Computed values

(CH3)2NNH2 adsorbed on the (111) surface of Ir precovered with 2.5 Me-amd per nm², 1.61 nm² cell, Me-amd: N,N'-dimethylacetamidinate by rev-vdW-DF2 → shortest N–Ir bond length between adsorbate and surface 2.11 Å, C–N bond length in the adsorbate 1.46 Å, nitrogen–nitrogen bond length in the adsorbate 1.46 Å